First-principles data

r²SCAN0 predicts that Li6SnSi2F18 in P3 (remark: doubtful: it includes the strain energy of another functional's geometry) has an energy of mixing ΔE_mix (reference states: Li2SnF6 and Li2SiF6, both in space group P321) of 3.805 meV atom⁻¹.